Task: estimate the r2SCAN+rVV10 on rescaled r2SCAN geometries result for Ar trapped at a vacancy of W in hexagonal WC (P6̄m2) (Ar with 6 C and 7 W neighbors) (remark: not checked against measurements; the small cell strains the interstitial, raising its energy).
Answer: ZPE-uncorrected E_bind(Ar_i–vacancy) with attraction taken as positive 9.14 eV and trapping energy of interstitial argon at the vacancy (positive if trapping is favourable, including r2SCAN zero-point energy) 9.16 eV